Relaxed structures from a DFT study of the Pd3Si-terminated Fe2P-type Pd2Si(0001) / 7.4 O atoms per nm² / Pd3Si2-terminated Fe2P-type Pd2Si(0001) junction

They can include metastable forms and reference structures, such as a clean host or a free molecule. Learned potentials proposed many of the starting structures, and made any amorphous part.

The stack (O8Pd138Si69), relaxed in r2SCAN under constraints:
215
Lattice="11.2092 0 0 -5.6046 9.7074 0 0 0 41" pbc="T T F"
Si 7.473 0 6.5
Pd 1.868 0.689 6.5
Pd 5.267 1.274 6.5
Pd 9.679 1.274 6.5
Si 1.868 3.236 6.5
Pd 7.473 3.925 6.5
Pd -0.338 4.509 6.5
Pd 4.074 4.509 6.5
Si -3.736 6.472 6.5
Pd 1.868 7.16 6.5
Pd -1.531 7.745 6.5
Pd 5.267 7.745 6.5
Si 0 0 8.251
Si 3.736 0 8.251
Pd 7.473 1.713 8.251
Pd 0.385 2.379 8.251
Pd 3.352 2.379 8.251
Si -1.868 3.236 8.251
Si 5.605 3.236 8.251
Pd 1.868 4.949 8.251
Pd -2.253 5.615 8.251
Pd 5.989 5.615 8.251
Si 0 6.472 8.251
Si 3.736 6.472 8.251
Pd -3.736 8.185 8.251
Pd 0.385 8.851 8.251
Pd 3.352 8.851 8.251
Si 7.473 0 10.001
Pd 1.868 0.689 10.001
Pd 5.267 1.274 10.001
Pd 9.679 1.274 10.001
Si 1.868 3.236 10.001
Pd 7.473 3.925 10.001
Pd -0.338 4.509 10.001
Pd 4.074 4.509 10.001
Si -3.736 6.472 10.001
Pd 1.868 7.16 10.001
Pd -1.531 7.745 10.001
Pd 5.267 7.745 10.001
Si 0.001 0.007 11.723
Pd 7.516 1.703 11.71
Si 5.624 3.237 11.658
Pd -2.29 5.57 11.745
Pd 5.99 5.641 11.718
Si -0.016 6.47 11.685
Si 3.74 6.456 11.68
Pd 0.409 2.407 11.804
Pd 3.337 2.387 11.76
Pd 1.899 4.953 11.772
Pd -3.716 8.199 11.797
Pd 3.317 8.796 11.761
Pd 0.356 8.889 11.768
Si 3.735 0.023 11.855
Si -1.847 3.234 11.861
Pd 9.691 1.175 13.402
Si 7.431 0.037 13.53
Pd 5.395 1.504 13.469
Pd 7.293 3.893 13.479
Pd 4.147 4.504 13.491
Pd -0.281 4.677 13.506
Si 7.458 6.41 13.523
Pd -1.45 7.568 13.483
Pd 5.268 7.731 13.493
Pd 1.925 0.72 13.597
Si 1.892 3.254 13.594
Pd 1.671 7.192 13.572
Si 11.172 0.044 14.961
Si 3.715 6.447 14.96
Pd 0.259 2.436 15.177
Pd 3.46 2.404 15.215
Si -0.047 6.496 15.172
Pd -3.739 8.17 15.203
Pd 3.302 8.78 15.235
Pd 7.664 1.743 15.293
Si 5.692 3.241 15.291
Pd 1.98 4.924 15.289
Pd -2.379 5.518 15.279
Pd 0.22 9.07 15.252
Pd 5.989 5.687 15.356
Si 3.544 0.066 15.811
Si -1.814 3.224 16.045
Pd 9.836 0.967 16.943
Pd -0.245 4.819 16.871
Pd 1.462 7.202 16.949
Pd -1.437 7.559 16.905
O 2.684 0.779 17.063
Pd 5.537 1.453 17.109
Pd 7.344 3.918 17.081
Si 1.854 9.669 17.109
Pd 4.424 4.074 17.211
Si 7.38 6.609 17.211
Pd 4.162 6.752 17.226
O -4.417 8.098 17.746
Si 1.988 1.206 18.433
O 1.841 2.828 18.487
O 0.465 0.632 18.565
Pd -2.342 5.599 18.746
Si 5.56 8.747 18.651
Si 0.064 6.431 18.778
Pd 3.215 8.697 18.768
Pd 7.872 1.724 18.851
Si 5.816 3.049 18.888
Pd 0.235 8.882 18.863
Pd 6.033 5.591 18.95
O 1.179 5.275 19.379
O -0.52 3.306 19.581
Si 1.055 3.679 19.628
O 2.843 0.64 19.662
Pd 3.633 6.265 20.013
Si 9.411 2.769 20.48
Si -1.549 9.638 20.5
Pd 4.424 3.715 20.627
Pd 7.351 3.953 20.601
Pd -1.251 7.212 20.635
Pd 5.74 7.771 20.748
Pd 6.006 1.256 20.793
Pd 9.411 0.422 20.924
Si -3.505 6.345 20.916
O 1.75 3.234 21.018
Pd 1.651 7.855 20.982
Pd -1.777 4.884 22.249
Pd -3.192 8.585 22.22
Pd 2.435 5.527 22.442
Pd 5.614 5.543 22.379
Pd 3.824 1.577 22.519
Pd -0.34 2.216 22.523
Si 5.777 3.124 22.535
Si 0.119 6.412 22.52
Si -5.465 9.5 22.463
Pd 8.036 2.23 22.556
Pd 3.83 7.999 22.64
Pd -0.309 8.858 22.587
Si 1.998 9.572 22.644
Si 1.948 3.122 22.697
Pd 1.575 0.973 24.085
Pd 3.988 3.827 24.122
Pd 0.405 4.483 24.086
Si -1.739 3.235 24.179
Si 3.975 6.259 24.152
Pd 6.079 7.705 24.248
Si -1.867 9.53 24.187
Pd 9.43 0.541 24.315
Pd 6.085 1.216 24.291
Pd 7.245 4.315 24.271
Pd -1.619 7.016 24.251
Pd 1.577 7.553 24.264
Si -3.585 6.338 25.813
Pd 3.817 1.599 25.919
Pd -0.218 2.282 25.911
Pd 2.4 5.445 25.93
Pd 8.03 2.261 26.014
Si 1.999 3.11 26.05
Si 5.751 3.108 25.995
Pd -1.72 4.828 25.987
Pd 5.367 5.501 25.979
Si 0.134 6.373 26.004
Pd 3.831 8.006 25.959
Pd -3.213 8.707 25.993
Pd -0.261 8.785 25.978
Si -5.492 9.563 25.958
Si 2.009 9.588 26.005
Pd 9.526 0.553 27.705
Pd 1.648 1.134 27.722
Pd 6.054 1.188 27.718
Si -1.711 3.109 27.716
Pd 3.898 3.795 27.721
Pd 0.48 4.385 27.726
Pd 7.277 4.409 27.731
Si 3.865 6.341 27.709
Pd -1.715 7.035 27.73
Pd 1.646 7.597 27.712
Pd 6.068 7.638 27.724
Si -1.741 9.596 27.712
Pd 3.873 1.589 29.466
Pd -0.248 2.255 29.466
Pd 7.995 2.255 29.466
Si 2.005 3.111 29.466
Si 5.742 3.111 29.466
Pd -1.731 4.824 29.466
Pd 2.39 5.491 29.466
Pd 5.357 5.491 29.466
Si -3.599 6.347 29.466
Si 0.137 6.347 29.466
Pd 3.873 8.06 29.466
Pd -3.215 8.727 29.466
Pd -0.248 8.727 29.466
Si -5.468 9.583 29.466
Si 2.005 9.583 29.466
Pd 9.478 0.564 31.217
Pd 1.668 1.149 31.217
Pd 6.079 1.149 31.217
Si -1.731 3.111 31.217
Pd 3.873 3.8 31.217
Pd 0.475 4.385 31.217
Pd 7.272 4.385 31.217
Si 3.873 6.347 31.217
Pd -1.731 7.036 31.217
Pd 1.668 7.621 31.217
Pd 6.079 7.621 31.217
Si -1.731 9.583 31.217
Pd 3.873 1.589 32.967
Pd -0.248 2.255 32.967
Pd 7.995 2.255 32.967
Si 2.005 3.111 32.967
Si 5.742 3.111 32.967
Pd -1.731 4.824 32.967
Pd 2.39 5.491 32.967
Pd 5.357 5.491 32.967
Si -3.599 6.347 32.967
Si 0.137 6.347 32.967
Pd 3.873 8.06 32.967
Pd -3.215 8.727 32.967
Pd -0.248 8.727 32.967
Si -5.468 9.583 32.967
Si 2.005 9.583 32.967

The stack (O8Pd138Si69), relaxed in r2SCAN under constraints:
215
Lattice="11.2092 0 0 -5.6046 9.7074 0 0 0 41" pbc="T T F"
Si 7.473 0 6.5
Pd 1.868 0.689 6.5
Pd 5.267 1.274 6.5
Pd 9.679 1.274 6.5
Si 1.868 3.236 6.5
Pd 7.473 3.925 6.5
Pd -0.338 4.509 6.5
Pd 4.074 4.509 6.5
Si -3.736 6.472 6.5
Pd 1.868 7.16 6.5
Pd -1.531 7.745 6.5
Pd 5.267 7.745 6.5
Si 0 0 8.251
Si 3.736 0 8.251
Pd 7.473 1.713 8.251
Pd 0.385 2.379 8.251
Pd 3.352 2.379 8.251
Si -1.868 3.236 8.251
Si 5.605 3.236 8.251
Pd 1.868 4.949 8.251
Pd -2.253 5.615 8.251
Pd 5.989 5.615 8.251
Si 0 6.472 8.251
Si 3.736 6.472 8.251
Pd -3.736 8.185 8.251
Pd 0.385 8.851 8.251
Pd 3.352 8.851 8.251
Si 7.473 0 10.001
Pd 1.868 0.689 10.001
Pd 5.267 1.274 10.001
Pd 9.679 1.274 10.001
Si 1.868 3.236 10.001
Pd 7.473 3.925 10.001
Pd -0.338 4.509 10.001
Pd 4.074 4.509 10.001
Si -3.736 6.472 10.001
Pd 1.868 7.16 10.001
Pd -1.531 7.745 10.001
Pd 5.267 7.745 10.001
Si 11.203 0.002 11.721
Pd 7.512 1.703 11.709
Si 5.624 3.238 11.661
Pd -2.289 5.571 11.749
Pd 5.996 5.639 11.709
Si -0.015 6.47 11.689
Si 3.741 6.454 11.682
Si 3.736 0.024 11.819
Pd 0.416 2.394 11.81
Pd 3.341 2.392 11.758
Pd 1.898 4.952 11.768
Pd -3.72 8.203 11.8
Pd 3.315 8.797 11.761
Pd 0.353 8.889 11.765
Si -1.843 3.232 11.861
Pd 9.681 1.18 13.399
Si 7.424 0.036 13.527
Pd 5.387 1.501 13.476
Pd 7.285 3.89 13.478
Pd 4.148 4.53 13.484
Pd -0.279 4.67 13.499
Si 7.456 6.408 13.52
Pd -1.448 7.571 13.492
Pd 5.255 7.703 13.485
Pd 1.988 0.715 13.621
Si 1.908 3.255 13.587
Pd 1.675 7.196 13.564
Si 11.181 0.037 14.922
Si 3.717 6.444 15.012
Pd 0.272 2.422 15.157
Pd 3.467 2.447 15.233
Si -0.028 6.494 15.167
Pd -3.75 8.154 15.207
Pd 3.311 8.782 15.219
Pd 7.657 1.738 15.289
Si 5.702 3.243 15.3
Pd 1.981 4.926 15.277
Pd -2.368 5.507 15.261
Pd 0.215 9.082 15.267
Pd 6.003 5.691 15.362
Si 3.546 0.07 15.692
Si -1.802 3.202 16.035
Pd -0.231 4.798 16.844
Pd 9.824 0.976 16.933
Pd 1.512 7.217 16.931
Pd -1.393 7.528 16.905
O 2.766 0.746 17.018
Pd 7.366 3.909 17.077
Si 1.851 9.692 17.105
Pd 5.56 1.493 17.158
Pd 4.429 4.156 17.192
Si -3.722 6.552 17.205
Pd 4.274 6.875 17.269
O -4.247 8.05 17.78
O 0.46 0.539 18.433
Si 1.989 1.13 18.36
O 1.854 2.751 18.435
Si 5.606 8.614 18.595
Si 0.091 6.428 18.749
Pd -2.258 5.535 18.757
Pd 3.167 8.717 18.814
Pd 7.92 1.725 18.903
Si 5.81 3.128 18.889
Pd 0.252 8.894 18.883
Pd 6.138 5.586 18.958
O 1.223 5.23 19.28
O -0.499 3.329 19.472
O 2.772 0.542 19.621
Si 1.091 3.64 19.558
Pd 3.821 6.315 19.989
Si 9.497 2.854 20.496
Si -1.61 9.624 20.508
Pd 7.407 3.925 20.647
Pd 9.98 0.509 20.655
Pd 5.877 1.381 20.662
Pd 4.442 3.8 20.706
Pd -1.255 7.204 20.654
Pd 1.537 7.329 20.774
Pd 5.885 7.78 20.784
Si 2.096 9.576 20.934
O 1.712 3.192 20.979
Si -3.44 6.302 20.996
Pd -1.698 4.848 22.251
Pd -3.091 8.605 22.269
Pd 8.106 1.905 22.423
Pd 2.594 5.464 22.421
Pd 5.753 5.55 22.4
Pd 3.889 1.542 22.491
Pd -0.239 2.283 22.473
Si 5.894 3.052 22.502
Si 0.188 6.383 22.537
Pd 3.708 8.164 22.454
Pd -0.022 8.887 22.497
Si -5.374 9.54 22.472
Si 2.085 3.112 22.638
Si 4.042 6.358 24.042
Pd 1.679 1.012 24.076
Si -1.673 3.126 24.114
Pd 4.148 3.811 24.093
Pd 0.525 4.457 24.059
Si -1.673 9.527 24.122
Pd 7.339 4.163 24.174
Pd -1.486 7.042 24.177
Pd 6.069 7.783 24.156
Pd 9.726 0.507 24.288
Pd 6.132 1.277 24.291
Pd 1.664 7.462 24.252
Si -3.487 6.322 25.64
Si 2.108 9.558 25.687
Pd 3.897 1.577 25.897
Pd -0.107 2.302 25.901
Pd -1.642 4.811 25.886
Pd 2.535 5.41 25.886
Pd 5.49 5.516 25.864
Pd 3.91 7.995 25.928
Pd -3.108 8.677 25.897
Pd -0.143 8.768 25.931
Pd 8.158 2.197 25.954
Si 2.109 3.099 26.019
Si 5.856 3.095 25.974
Si 0.247 6.342 25.968
Si -5.38 9.561 25.978
Si 3.984 6.32 27.646
Si -1.634 9.563 27.65
Pd 9.639 0.53 27.667
Pd 1.75 1.093 27.669
Pd 6.163 1.176 27.663
Si -1.62 3.104 27.655
Pd 4.041 3.788 27.658
Pd 0.563 4.409 27.665
Pd 7.37 4.372 27.653
Pd -1.603 7.012 27.66
Pd 1.738 7.563 27.67
Pd 6.176 7.619 27.658
Pd 3.981 1.57 29.405
Pd -0.14 2.237 29.405
Pd 8.102 2.237 29.405
Si 2.113 3.093 29.405
Si 5.849 3.093 29.405
Pd -1.624 4.806 29.405
Pd 2.497 5.472 29.405
Pd 5.464 5.472 29.405
Si -3.492 6.329 29.405
Si 0.244 6.329 29.405
Pd 3.981 8.042 29.405
Pd -3.107 8.708 29.405
Pd -0.14 8.708 29.405
Si -5.36 9.565 29.405
Si 2.113 9.565 29.405
Pd 9.585 0.546 31.155
Pd 1.775 1.131 31.155
Pd 6.187 1.131 31.155
Si -1.624 3.093 31.155
Pd 3.981 3.782 31.155
Pd 0.582 4.367 31.155
Pd 7.38 4.367 31.155
Si 3.981 6.329 31.155
Pd -1.624 7.018 31.155
Pd 1.775 7.603 31.155
Pd 6.187 7.603 31.155
Si -1.624 9.565 31.155
Pd 3.981 1.57 32.906
Pd -0.14 2.237 32.906
Pd 8.102 2.237 32.906
Si 2.113 3.093 32.906
Si 5.849 3.093 32.906
Pd -1.624 4.806 32.906
Pd 2.497 5.472 32.906
Pd 5.464 5.472 32.906
Si -3.492 6.329 32.906
Si 0.244 6.329 32.906
Pd 3.981 8.042 32.906
Pd -3.107 8.708 32.906
Pd -0.14 8.708 32.906
Si -5.36 9.565 32.906
Si 2.113 9.565 32.906

The stack (O8Pd140Si70), relaxed in r2SCAN under constraints:
218
Lattice="11.2092 0 0 -5.6046 9.7074 0 0 0 41" pbc="T T F"
Si 7.473 0 6.5
Pd 1.868 0.689 6.5
Pd 5.267 1.274 6.5
Pd 9.679 1.274 6.5
Si 1.868 3.236 6.5
Pd 7.473 3.925 6.5
Pd -0.338 4.509 6.5
Pd 4.074 4.509 6.5
Si -3.736 6.472 6.5
Pd 1.868 7.16 6.5
Pd -1.531 7.745 6.5
Pd 5.267 7.745 6.5
Si 0 0 8.251
Si 3.736 0 8.251
Pd 7.473 1.713 8.251
Pd 0.385 2.379 8.251
Pd 3.352 2.379 8.251
Si -1.868 3.236 8.251
Si 5.605 3.236 8.251
Pd 1.868 4.949 8.251
Pd -2.253 5.615 8.251
Pd 5.989 5.615 8.251
Si 0 6.472 8.251
Si 3.736 6.472 8.251
Pd -3.736 8.185 8.251
Pd 0.385 8.851 8.251
Pd 3.352 8.851 8.251
Si 7.473 0 10.001
Pd 1.868 0.689 10.001
Pd 5.267 1.274 10.001
Pd 9.679 1.274 10.001
Si 1.868 3.236 10.001
Pd 7.473 3.925 10.001
Pd -0.338 4.509 10.001
Pd 4.074 4.509 10.001
Si -3.736 6.472 10.001
Pd 1.868 7.16 10.001
Pd -1.531 7.745 10.001
Pd 5.267 7.745 10.001
Si 3.721 0.007 11.696
Si -1.858 3.241 11.704
Si 5.603 3.22 11.734
Pd 1.881 4.948 11.743
Pd -2.215 5.638 11.74
Pd 6.023 5.571 11.73
Si 0.026 6.488 11.726
Si 3.747 6.451 11.698
Pd 0.363 8.867 11.737
Pd 7.446 1.703 11.752
Pd 0.4 2.403 11.799
Pd 3.354 2.411 11.753
Pd -3.752 8.18 11.788
Pd 3.314 8.825 11.775
Si 5.584 9.704 11.807
Pd 9.63 1.274 13.434
Pd 1.987 0.702 13.51
Pd 5.237 1.287 13.536
Pd 7.635 3.931 13.479
Pd 4.07 4.609 13.516
Si -3.695 6.421 13.487
Pd 5.141 7.546 13.46
Si 1.778 9.671 13.523
Si 1.939 3.322 13.565
Pd -0.262 4.702 13.593
Pd 1.701 7.131 13.567
Pd -1.476 7.746 13.567
Si 11.157 0.01 14.966
Si 3.679 0.008 15.126
Pd 0.419 2.352 15.062
Pd -3.849 8.154 15.108
Pd 3.349 8.834 15.15
Pd 7.474 1.732 15.183
Si 5.635 3.192 15.247
Si -1.861 3.308 15.176
Pd 6.066 5.538 15.247
Pd 3.395 2.456 15.288
Pd 1.955 4.921 15.413
Pd -2.276 5.772 15.352
Si 3.783 6.417 15.414
Si 0.06 6.473 15.373
Pd 0.333 8.955 15.372
Pd 9.726 1.351 16.698
O 3.389 0.13 16.778
Pd -0.526 4.238 16.823
Pd 1.913 7.323 16.894
Pd 5.245 7.596 16.904
Si 7.61 0.118 17.092
Pd 7.596 4.027 17.103
Si 7.442 6.512 17.146
Pd 4.478 4.191 17.227
Pd 5.756 1.6 17.34
O 1.838 2.297 17.57
Pd -0.747 6.94 17.578
Si 0.42 1.521 17.953
O -2.908 7.681 18.041
Si -3.008 9.312 18.088
O -4.586 9.68 18.124
Si 2.53 3.572 18.351
O 1.191 4.597 18.459
Pd 3.577 8.94 18.629
Pd 3.562 6.232 18.73
Si 6.122 3.257 18.929
Si 1.032 6.231 18.914
Pd 8.277 1.96 19.036
Pd 6.233 5.687 19.011
Pd 0.649 8.933 19.007
Pd -1.786 4.83 19.202
O 3.252 0.203 19.421
O 0.105 2.086 19.47
O 2.683 3.001 19.894
Si -1.027 2.924 20.399
Si 2.363 9.668 20.509
Pd -0.876 7.106 20.564
Si -1.26 9.578 20.6
Pd 6.146 1.466 20.739
Pd 6.312 7.876 20.717
Pd 7.492 4.019 20.81
Pd 10.235 0.46 20.923
Pd 4.716 3.925 20.88
Si 4.425 6.352 20.856
Pd 2.05 7.278 20.869
Pd 0.589 4.701 21
Si -3.117 6.329 21
Si 2.459 3.102 21.543
Pd 8.81 2.424 22.425
Pd -2.72 8.504 22.381
Pd 4.072 1.588 22.52
Pd 0.458 2.301 22.536
Si 6.228 3.095 22.647
Pd -1.662 5.166 22.563
Pd 2.895 5.282 22.581
Pd 6.128 5.643 22.604
Pd 0.033 8.801 22.557
Si -4.93 9.503 22.6
Si 0.491 6.414 22.655
Pd 4.371 7.891 22.677
Pd 2.48 9.65 22.828
Pd 10.277 0.589 24.343
Pd 6.35 1.387 24.349
Si -1.221 3.176 24.276
Pd 0.767 4.606 24.309
Si 4.406 6.235 24.321
Pd 2.007 7.346 24.338
Si -1.352 9.557 24.317
Pd 2.034 0.889 24.359
Pd 4.572 3.769 24.352
Pd 7.66 4.159 24.413
Pd 6.55 7.759 24.448
Pd -1.128 7.061 24.472
Si 2.493 9.572 25.428
Si -3.121 6.322 25.842
Si 2.485 3.089 25.904
Pd 4.249 8.053 26.044
Pd 4.258 1.559 26.103
Pd 8.527 2.125 26.084
Pd 0.273 2.333 26.067
Pd -1.326 4.795 26.132
Pd 2.904 5.396 26.065
Pd 5.869 5.52 26.134
Pd 0.31 8.816 26.082
Si 6.222 3.077 26.196
Si 0.616 6.339 26.175
Pd -2.693 8.662 26.188
Si -4.992 9.571 26.187
Si -1.25 3.066 27.831
Si 4.33 6.35 27.823
Si -1.218 9.575 27.845
Pd 10.071 0.533 27.851
Pd 2.119 1.121 27.866
Pd 6.524 1.221 27.864
Pd 4.384 3.782 27.856
Pd 7.72 4.291 27.853
Pd 0.943 4.405 27.854
Pd -1.144 7.017 27.854
Pd 2.096 7.519 27.853
Pd 6.503 7.667 27.852
Pd 4.357 1.57 29.593
Pd 0.236 2.236 29.593
Pd 8.478 2.236 29.593
Si 2.489 3.093 29.593
Si 6.225 3.093 29.593
Pd -1.248 4.806 29.593
Pd 2.873 5.472 29.593
Pd 5.84 5.472 29.593
Si -3.116 6.329 29.593
Si 0.62 6.329 29.593
Pd 4.357 8.042 29.593
Pd -2.731 8.708 29.593
Pd 0.236 8.708 29.593
Si -4.984 9.564 29.593
Si 2.489 9.564 29.593
Pd 9.961 0.546 31.344
Pd 2.151 1.13 31.344
Pd 6.563 1.13 31.344
Si -1.248 3.093 31.344
Pd 4.357 3.782 31.344
Pd 0.958 4.366 31.344
Pd 7.756 4.366 31.344
Si 4.357 6.329 31.344
Pd -1.248 7.017 31.344
Pd 2.151 7.602 31.344
Pd 6.563 7.602 31.344
Si -1.248 9.564 31.344
Pd 4.357 1.57 33.094
Pd 0.236 2.236 33.094
Pd 8.478 2.236 33.094
Si 2.489 3.093 33.094
Si 6.225 3.093 33.094
Pd -1.248 4.806 33.094
Pd 2.873 5.472 33.094
Pd 5.84 5.472 33.094
Si -3.116 6.329 33.094
Si 0.62 6.329 33.094
Pd 4.357 8.042 33.094
Pd -2.731 8.708 33.094
Pd 0.236 8.708 33.094
Si -4.984 9.564 33.094
Si 2.489 9.564 33.094

The stack (O8Pd140Si70), relaxed in r2SCAN under constraints:
218
Lattice="11.2092 0 0 -5.6046 9.7074 0 0 0 41" pbc="T T F"
Si 7.473 0 6.5
Pd 1.868 0.689 6.5
Pd 5.267 1.274 6.5
Pd 9.679 1.274 6.5
Si 1.868 3.236 6.5
Pd 7.473 3.925 6.5
Pd -0.338 4.509 6.5
Pd 4.074 4.509 6.5
Si -3.736 6.472 6.5
Pd 1.868 7.16 6.5
Pd -1.531 7.745 6.5
Pd 5.267 7.745 6.5
Si 0 0 8.251
Si 3.736 0 8.251
Pd 7.473 1.713 8.251
Pd 0.385 2.379 8.251
Pd 3.352 2.379 8.251
Si -1.868 3.236 8.251
Si 5.605 3.236 8.251
Pd 1.868 4.949 8.251
Pd -2.253 5.615 8.251
Pd 5.989 5.615 8.251
Si 0 6.472 8.251
Si 3.736 6.472 8.251
Pd -3.736 8.185 8.251
Pd 0.385 8.851 8.251
Pd 3.352 8.851 8.251
Si 7.473 0 10.001
Pd 1.868 0.689 10.001
Pd 5.267 1.274 10.001
Pd 9.679 1.274 10.001
Si 1.868 3.236 10.001
Pd 7.473 3.925 10.001
Pd -0.338 4.509 10.001
Pd 4.074 4.509 10.001
Si -3.736 6.472 10.001
Pd 1.868 7.16 10.001
Pd -1.531 7.745 10.001
Pd 5.267 7.745 10.001
Si 3.726 0.018 11.693
Pd 7.457 1.705 11.739
Si -1.85 3.239 11.728
Si 5.608 3.226 11.728
Pd 1.865 4.947 11.744
Pd -2.219 5.639 11.742
Si 0.021 6.481 11.712
Si 3.747 6.453 11.68
Si 11.186 -0.001 11.802
Pd 0.399 2.406 11.801
Pd 3.357 2.406 11.773
Pd 6.027 5.579 11.756
Pd -3.732 8.193 11.775
Pd 3.29 8.819 11.75
Pd 0.361 8.854 11.768
Pd 9.66 1.224 13.409
Pd 5.165 7.671 13.412
Pd 1.926 0.703 13.533
Pd 5.298 1.317 13.539
Pd 7.65 3.912 13.491
Pd 4.008 4.663 13.49
Si -3.679 6.456 13.478
Si 1.812 9.684 13.523
Si 1.895 3.29 13.565
Pd -0.268 4.706 13.593
Pd 1.764 7.118 13.609
Pd -1.496 7.754 13.612
Si 3.692 0.029 15.05
Si 11.138 0.035 15.145
Pd 0.353 2.354 15.103
Pd 6.023 5.586 15.128
Pd 7.546 1.722 15.232
Pd 3.418 2.461 15.231
Si 5.687 3.2 15.197
Pd -3.899 8.159 15.151
Pd 3.335 8.89 15.216
Si -1.871 3.281 15.275
Pd -2.317 5.73 15.341
Si 0.024 6.499 15.333
Si 3.724 6.492 15.251
Pd 0.365 8.979 15.379
Pd 1.915 4.88 15.452
O 3.366 0.05 16.702
Pd 9.71 1.306 16.94
Pd -0.566 4.254 16.887
Pd 1.889 7.288 16.914
Pd 5.074 7.544 16.947
Pd 7.469 4.033 17.089
Pd 4.518 4.328 17.094
Si 7.245 6.439 17.093
Si 7.624 0.12 17.198
Pd 5.717 1.683 17.267
Pd -0.819 6.913 17.511
Si 2.275 4.031 17.636
O -2.989 7.538 17.939
O 2.2 2.439 17.991
Si -2.892 9.142 18.032
O 1.256 0.077 18.342
O 1.017 4.587 18.609
Pd 3.352 6.075 18.793
Pd 0.496 8.998 18.85
Pd 3.399 8.82 18.883
Si 1.313 1.566 19.016
Si 5.809 3.326 18.964
Pd 6.083 5.767 19.028
Si 0.811 6.248 18.982
Pd 7.961 1.967 19.118
O -0.149 2.185 19.165
Pd -2.058 4.752 19.197
O -1.935 9.459 19.303
Si -1.2 2.894 20.303
O 2.11 1.428 20.41
Pd -1.154 6.992 20.525
Si 7.509 0.062 20.578
Pd 5.686 1.592 20.749
Pd 5.866 8.011 20.69
Si 3.415 0.459 20.807
Pd 4.257 4.041 20.786
Pd 7.157 4.105 20.858
Si 4.089 6.441 20.919
Pd 1.725 7.37 20.884
Si -3.492 6.451 21.005
Pd 9.753 0.623 21.054
Pd 0.391 4.72 21.099
Pd -0.5 8.962 22.336
Pd -3.19 8.56 22.387
Pd -0.11 2.436 22.608
Pd 8.239 2.461 22.618
Pd -1.989 5.205 22.553
Pd 5.767 5.76 22.611
Si 0.114 6.573 22.618
Si 5.86 3.27 22.684
Pd 2.611 5.49 22.681
Pd 3.975 8.004 22.731
Si -5.379 9.596 22.654
Pd 3.865 1.812 22.773
Pd 1.952 9.648 22.925
Si 2.038 3.269 23.131
Pd 1.664 1.026 24.312
Si -1.654 3.326 24.324
Pd 0.393 4.722 24.294
Si -1.67 9.655 24.331
Pd 9.829 0.701 24.419
Pd 4.206 3.963 24.443
Si 4.057 6.408 24.434
Pd -1.457 7.202 24.438
Pd 1.581 7.435 24.434
Pd 6.033 1.55 24.493
Pd 7.295 4.378 24.498
Pd 6.141 7.885 24.515
Si 2.099 9.705 25.517
Si -3.477 6.483 25.908
Pd -0.093 2.469 26.11
Pd 3.852 8.194 26.132
Si 0.227 0.002 26.211
Pd 3.875 1.711 26.166
Pd 8.168 2.288 26.166
Pd -1.674 4.953 26.176
Pd 2.511 5.532 26.177
Pd 5.505 5.675 26.239
Pd -3.059 8.819 26.184
Pd -0.092 8.95 26.151
Si 5.872 3.237 26.285
Si 0.227 6.493 26.256
Si 2.11 3.231 26.43
Si 4.003 0.004 27.912
Pd 9.696 0.677 27.927
Pd 1.728 1.213 27.924
Pd 6.153 1.351 27.936
Si -1.629 3.209 27.902
Pd 4.04 3.935 27.939
Pd 7.367 4.455 27.937
Pd 0.535 4.554 27.935
Si 3.957 6.519 27.91
Pd -1.552 7.169 27.925
Pd 1.717 7.687 27.938
Pd 6.133 7.849 27.917
Si 0.243 0.005 29.676
Si 7.716 0.005 29.676
Pd 3.979 1.718 29.676
Pd -0.142 2.384 29.676
Pd 8.1 2.384 29.676
Si 2.111 3.24 29.676
Si 5.847 3.24 29.676
Pd -1.625 4.953 29.676
Pd 2.496 5.62 29.676
Pd 5.463 5.62 29.676
Si -3.494 6.476 29.676
Si 0.243 6.476 29.676
Pd 3.979 8.189 29.676
Pd -3.109 8.856 29.676
Pd -0.142 8.856 29.676
Si 3.979 0.005 31.427
Pd 9.584 0.693 31.427
Pd 1.774 1.278 31.427
Pd 6.185 1.278 31.427
Si -1.625 3.24 31.427
Pd 3.979 3.929 31.427
Pd 0.58 4.514 31.427
Pd 7.378 4.514 31.427
Si 3.979 6.476 31.427
Pd -1.625 7.165 31.427
Pd 1.774 7.75 31.427
Pd 6.185 7.75 31.427
Si 0.243 0.005 33.177
Si 7.716 0.005 33.177
Pd 3.979 1.718 33.177
Pd -0.142 2.384 33.177
Pd 8.1 2.384 33.177
Si 2.111 3.24 33.177
Si 5.847 3.24 33.177
Pd -1.625 4.953 33.177
Pd 2.496 5.62 33.177
Pd 5.463 5.62 33.177
Si -3.494 6.476 33.177
Si 0.243 6.476 33.177
Pd 3.979 8.189 33.177
Pd -3.109 8.856 33.177
Pd -0.142 8.856 33.177
